Computed values

C12H19NO3 (space group P1) by r²SCAN+rVV10 shifted to the HSE06 gap → photon energy at which the direct absorption coefficient reaches 1 μm⁻¹ 5.52 eV, calculated offset of the absorption onset above the band gap 0.03 eV, photon energy at which the direct absorption coefficient reaches 10 μm⁻¹ 5.70 eV, direct-transition absorption coefficient α(589 nm) 0.00 per μm, theoretical maximum power conversion efficiency of a 0.5 μm thick solar cell from direct absorption 0.0 %
K3LaAc2S6 (space group #12) by r²SCAN+rVV10 shifted to the HSE06 gap → photon energy at which the direct absorption coefficient reaches 1 μm⁻¹ 3.82 eV, calculated offset of the absorption onset above the band gap 0.16 eV, photon energy at which the direct absorption coefficient reaches 10 μm⁻¹ 3.95 eV, direct-transition absorption coefficient α(589 nm) 0.00 per μm, theoretical maximum power conversion efficiency of a 0.5 μm thick solar cell from direct absorption 0.2 %
KUH2Br8 (space group #2) by r²SCAN+rVV10 shifted to the HSE06 gap → photon energy at which the direct absorption coefficient reaches 1 μm⁻¹ 3.40 eV, calculated offset of the absorption onset above the band gap 0.45 eV, photon energy at which the direct absorption coefficient reaches 10 μm⁻¹ 3.61 eV, direct-transition absorption coefficient α(589 nm) 0.00 per μm, theoretical maximum power conversion efficiency of a 0.5 μm thick solar cell from direct absorption 1.6 %
PrFe(CN)6·4H2O (space group #63) by r²SCAN+rVV10 shifted to the HSE06 gap (remark: 4f levels left out) → photon energy at which the direct absorption coefficient reaches 1 μm⁻¹ 3.13 eV, calculated offset of the absorption onset above the band gap 0.19 eV, photon energy at which the direct absorption coefficient reaches 10 μm⁻¹ 4.65 eV, direct-transition absorption coefficient α(589 nm) 0.00 per μm, theoretical maximum power conversion efficiency of a 0.5 μm thick solar cell from direct absorption 1.3 %
Al2SnCl8 (space group #15) by r²SCAN+rVV10 shifted to the HSE06 gap → photon energy at which the direct absorption coefficient reaches 1 μm⁻¹ 5.04 eV, calculated offset of the absorption onset above the band gap 0.05 eV, photon energy at which the direct absorption coefficient reaches 10 μm⁻¹ 5.14 eV, direct-transition absorption coefficient α(589 nm) 0.00 per μm, theoretical maximum power conversion efficiency of a 0.5 μm thick solar cell from direct absorption 0.0 %
HfTiSi2O8 (space group I-4m2) by r²SCAN shifted to the HSE06 gap → photon energy at which the direct absorption coefficient reaches 1 μm⁻¹ 4.46 eV, calculated offset of the absorption onset above the band gap 0.21 eV, photon energy at which the direct absorption coefficient reaches 10 μm⁻¹ 4.70 eV, direct-transition absorption coefficient α(589 nm) 0.00 per μm, theoretical maximum power conversion efficiency of a 0.5 μm thick solar cell from direct absorption 0.0 %
TlIn(CO3)2 (space group #15) by r²SCAN shifted to the HSE06 gap → photon energy at which the direct absorption coefficient reaches 1 μm⁻¹ 5.56 eV, calculated offset of the absorption onset above the band gap 0.19 eV, photon energy at which the direct absorption coefficient reaches 10 μm⁻¹ 5.68 eV, direct-transition absorption coefficient α(589 nm) 0.00 per μm, theoretical maximum power conversion efficiency of a 0.5 μm thick solar cell from direct absorption 0.0 %
C4H10BClN2O (space group #2) by r²SCAN+rVV10 shifted to the HSE06 gap → photon energy at which the direct absorption coefficient reaches 1 μm⁻¹ 7.21 eV, calculated offset of the absorption onset above the band gap 0.35 eV, photon energy at which the direct absorption coefficient reaches 10 μm⁻¹ 7.66 eV, direct-transition absorption coefficient α(589 nm) 0.00 per μm, theoretical maximum power conversion efficiency of a 0.5 μm thick solar cell from direct absorption 0.0 %
LiTl3Mo2O8 (space group P63mc) by r²SCAN shifted to the HSE06 gap → photon energy at which the direct absorption coefficient reaches 1 μm⁻¹ 4.78 eV, calculated offset of the absorption onset above the band gap 0.08 eV, photon energy at which the direct absorption coefficient reaches 10 μm⁻¹ 4.87 eV, direct-transition absorption coefficient α(589 nm) 0.00 per μm, theoretical maximum power conversion efficiency of a 0.5 μm thick solar cell from direct absorption 0.0 %
bonshtedtite (Na3Fe(CO3)(PO4)) by r²SCAN+U shifted to the HSE06 gap → photon energy at which the direct absorption coefficient reaches 1 μm⁻¹ 5.70 eV, calculated offset of the absorption onset above the band gap 1.67 eV, photon energy at which the direct absorption coefficient reaches 10 μm⁻¹ 6.10 eV, direct-transition absorption coefficient α(589 nm) 0.00 per μm, theoretical maximum power conversion efficiency of a 0.5 μm thick solar cell from direct absorption 0.0 %
BiF5 (space group I4/m) by r²SCAN+rVV10 shifted to the HSE06 gap → photon energy at which the direct absorption coefficient reaches 1 μm⁻¹ 4.44 eV, calculated offset of the absorption onset above the band gap 0.33 eV, photon energy at which the direct absorption coefficient reaches 10 μm⁻¹ 4.58 eV, direct-transition absorption coefficient α(589 nm) 0.00 per μm, theoretical maximum power conversion efficiency of a 0.5 μm thick solar cell from direct absorption 0.0 %
As2O3 (space group #5) by r²SCAN+rVV10 shifted to the HSE06 gap → photon energy at which the direct absorption coefficient reaches 1 μm⁻¹ 5.02 eV, calculated offset of the absorption onset above the band gap 0.50 eV, photon energy at which the direct absorption coefficient reaches 10 μm⁻¹ 5.11 eV, direct-transition absorption coefficient α(589 nm) 0.00 per μm, theoretical maximum power conversion efficiency of a 0.5 μm thick solar cell from direct absorption 0.0 %
KTcF5 (space group C2/c) by r²SCAN shifted to the HSE06 gap → photon energy at which the direct absorption coefficient reaches 1 μm⁻¹ 4.44 eV, calculated offset of the absorption onset above the band gap 0.92 eV, photon energy at which the direct absorption coefficient reaches 10 μm⁻¹ 4.47 eV, direct-transition absorption coefficient α(589 nm) 0.00 per μm, theoretical maximum power conversion efficiency of a 0.5 μm thick solar cell from direct absorption 0.0 %
Cs4NdAc3S8 (space group #166) by r²SCAN+rVV10 shifted to the HSE06 gap (remark: 4f levels left out) → photon energy at which the direct absorption coefficient reaches 1 μm⁻¹ 3.49 eV, calculated offset of the absorption onset above the band gap 0.09 eV, photon energy at which the direct absorption coefficient reaches 10 μm⁻¹ 3.79 eV, direct-transition absorption coefficient α(589 nm) 0.00 per μm, theoretical maximum power conversion efficiency of a 0.5 μm thick solar cell from direct absorption 1.3 %
AgAsS2O8 (space group #148) by r²SCAN shifted to the HSE06 gap → photon energy at which the direct absorption coefficient reaches 1 μm⁻¹ 5.12 eV, calculated offset of the absorption onset above the band gap 0.22 eV, photon energy at which the direct absorption coefficient reaches 10 μm⁻¹ 5.19 eV, direct-transition absorption coefficient α(589 nm) 0.00 per μm, theoretical maximum power conversion efficiency of a 0.5 μm thick solar cell from direct absorption 0.0 %
KMgMnCl5 (space group C2/c) by r²SCAN+U+rVV10 shifted to the HSE06 gap → photon energy at which the direct absorption coefficient reaches 1 μm⁻¹ 5.91 eV, calculated offset of the absorption onset above the band gap 0.18 eV, photon energy at which the direct absorption coefficient reaches 10 μm⁻¹ 6.59 eV, direct-transition absorption coefficient α(589 nm) 0.00 per μm, theoretical maximum power conversion efficiency of a 0.5 μm thick solar cell from direct absorption 0.0 %
bonaccordite (Ni2FeO2(BO3)) by r²SCAN+U shifted to the HSE06 gap → photon energy at which the direct absorption coefficient reaches 1 μm⁻¹ 3.09 eV, calculated offset of the absorption onset above the band gap 0.33 eV, photon energy at which the direct absorption coefficient reaches 10 μm⁻¹ 3.47 eV, direct-transition absorption coefficient α(589 nm) 0.00 per μm, theoretical maximum power conversion efficiency of a 0.5 μm thick solar cell from direct absorption 3.6 %
C10H22PPt (space group #2) by r²SCAN+rVV10 shifted to the HSE06 gap → photon energy at which the direct absorption coefficient reaches 1 μm⁻¹ 4.07 eV, calculated offset of the absorption onset above the band gap 0.03 eV, photon energy at which the direct absorption coefficient reaches 10 μm⁻¹ 4.07 eV, direct-transition absorption coefficient α(589 nm) 0.00 per μm, theoretical maximum power conversion efficiency of a 0.5 μm thick solar cell from direct absorption 0.0 %
PbHg2UO6 (space group #148) by r²SCAN shifted to the HSE06 gap → photon energy at which the direct absorption coefficient reaches 1 μm⁻¹ 3.27 eV, calculated offset of the absorption onset above the band gap 0.63 eV, photon energy at which the direct absorption coefficient reaches 10 μm⁻¹ 3.49 eV, direct-transition absorption coefficient α(589 nm) 0.00 per μm, theoretical maximum power conversion efficiency of a 0.5 μm thick solar cell from direct absorption 3.4 %
CuMg2V2O8 (space group #14) by r²SCAN shifted to the HSE06 gap → photon energy at which the direct absorption coefficient reaches 1 μm⁻¹ 3.74 eV, calculated offset of the absorption onset above the band gap 0.37 eV, photon energy at which the direct absorption coefficient reaches 10 μm⁻¹ 5.01 eV, direct-transition absorption coefficient α(589 nm) 0.00 per μm, theoretical maximum power conversion efficiency of a 0.5 μm thick solar cell from direct absorption 0.4 %
C13H12AlCl3N2 (space group #2) by r²SCAN+rVV10 shifted to the HSE06 gap → photon energy at which the direct absorption coefficient reaches 1 μm⁻¹ 4.01 eV, calculated offset of the absorption onset above the band gap 0.00 eV, photon energy at which the direct absorption coefficient reaches 10 μm⁻¹ 4.08 eV, direct-transition absorption coefficient α(589 nm) 0.00 per μm, theoretical maximum power conversion efficiency of a 0.5 μm thick solar cell from direct absorption 0.0 %
BaSrZnSe3 (space group #62) by r²SCAN+rVV10 shifted to the HSE06 gap → photon energy at which the direct absorption coefficient reaches 1 μm⁻¹ 3.04 eV, calculated offset of the absorption onset above the band gap 0.26 eV, photon energy at which the direct absorption coefficient reaches 10 μm⁻¹ 3.59 eV, direct-transition absorption coefficient α(589 nm) 0.00 per μm, theoretical maximum power conversion efficiency of a 0.5 μm thick solar cell from direct absorption 3.7 %
K5CuO2S (space group #123) by r²SCAN+rVV10 shifted to the HSE06 gap → photon energy at which the direct absorption coefficient reaches 1 μm⁻¹ 3.12 eV, calculated offset of the absorption onset above the band gap 0.37 eV, photon energy at which the direct absorption coefficient reaches 10 μm⁻¹ 4.21 eV, direct-transition absorption coefficient α(589 nm) 0.00 per μm, theoretical maximum power conversion efficiency of a 0.5 μm thick solar cell from direct absorption 2.3 %
Li2CaPbBr6 (space group R3) by r²SCAN+rVV10 shifted to the HSE06 gap → photon energy at which the direct absorption coefficient reaches 1 μm⁻¹ 4.62 eV, calculated offset of the absorption onset above the band gap 0.12 eV, photon energy at which the direct absorption coefficient reaches 10 μm⁻¹ 4.86 eV, direct-transition absorption coefficient α(589 nm) 0.00 per μm, theoretical maximum power conversion efficiency of a 0.5 μm thick solar cell from direct absorption 0.0 %
Ba2EuTaO6 (space group R-3) by r²SCAN shifted to the HSE06 gap → photon energy at which the direct absorption coefficient reaches 1 μm⁻¹ 3.83 eV, calculated offset of the absorption onset above the band gap 0.15 eV, photon energy at which the direct absorption coefficient reaches 10 μm⁻¹ 3.86 eV, direct-transition absorption coefficient α(589 nm) 0.00 per μm, theoretical maximum power conversion efficiency of a 0.5 μm thick solar cell from direct absorption 0.2 %
Y2MnO2Se2 (space group #115) by r²SCAN shifted to the HSE06 gap → photon energy at which the direct absorption coefficient reaches 1 μm⁻¹ 3.34 eV, calculated offset of the absorption onset above the band gap 0.37 eV, photon energy at which the direct absorption coefficient reaches 10 μm⁻¹ 3.45 eV, direct-transition absorption coefficient α(589 nm) 0.00 per μm, theoretical maximum power conversion efficiency of a 0.5 μm thick solar cell from direct absorption 1.8 %
TlScIn2Cl6 (space group R-3) by r²SCAN+rVV10 shifted to the HSE06 gap → photon energy at which the direct absorption coefficient reaches 1 μm⁻¹ 3.64 eV, calculated offset of the absorption onset above the band gap 0.06 eV, photon energy at which the direct absorption coefficient reaches 10 μm⁻¹ 3.84 eV, direct-transition absorption coefficient α(589 nm) 0.00 per μm, theoretical maximum power conversion efficiency of a 0.5 μm thick solar cell from direct absorption 0.7 %
Sr2ZrSnO6 (space group P21/c) by r²SCAN shifted to the HSE06 gap → photon energy at which the direct absorption coefficient reaches 1 μm⁻¹ 6.36 eV, calculated offset of the absorption onset above the band gap 0.43 eV, photon energy at which the direct absorption coefficient reaches 10 μm⁻¹ 6.68 eV, direct-transition absorption coefficient α(589 nm) 0.00 per μm, theoretical maximum power conversion efficiency of a 0.5 μm thick solar cell from direct absorption 0.0 %
Sc(OH)I2·5H2O (space group #2) by r²SCAN+rVV10 shifted to the HSE06 gap → photon energy at which the direct absorption coefficient reaches 1 μm⁻¹ 4.85 eV, calculated offset of the absorption onset above the band gap 0.05 eV, photon energy at which the direct absorption coefficient reaches 10 μm⁻¹ 6.07 eV, direct-transition absorption coefficient α(589 nm) 0.00 per μm, theoretical maximum power conversion efficiency of a 0.5 μm thick solar cell from direct absorption 0.0 %
K4HoAc3S8 (space group #166) by r²SCAN+rVV10 shifted to the HSE06 gap (remark: 4f levels left out) → photon energy at which the direct absorption coefficient reaches 1 μm⁻¹ 3.67 eV, calculated offset of the absorption onset above the band gap 0.20 eV, photon energy at which the direct absorption coefficient reaches 10 μm⁻¹ 3.97 eV, direct-transition absorption coefficient α(589 nm) 0.00 per μm, theoretical maximum power conversion efficiency of a 0.5 μm thick solar cell from direct absorption 0.7 %
RbAs2F7 (space group #1) by r²SCAN shifted to the HSE06 gap → photon energy at which the direct absorption coefficient reaches 1 μm⁻¹ 6.54 eV, calculated offset of the absorption onset above the band gap 0.07 eV, photon energy at which the direct absorption coefficient reaches 10 μm⁻¹ 6.63 eV, direct-transition absorption coefficient α(589 nm) 0.00 per μm, theoretical maximum power conversion efficiency of a 0.5 μm thick solar cell from direct absorption 0.0 %
NaPbAlF6 (space group #163) by r²SCAN shifted to the HSE06 gap → photon energy at which the direct absorption coefficient reaches 1 μm⁻¹ 6.73 eV, calculated offset of the absorption onset above the band gap 0.04 eV, photon energy at which the direct absorption coefficient reaches 10 μm⁻¹ 7.22 eV, direct-transition absorption coefficient α(589 nm) 0.00 per μm, theoretical maximum power conversion efficiency of a 0.5 μm thick solar cell from direct absorption 0.0 %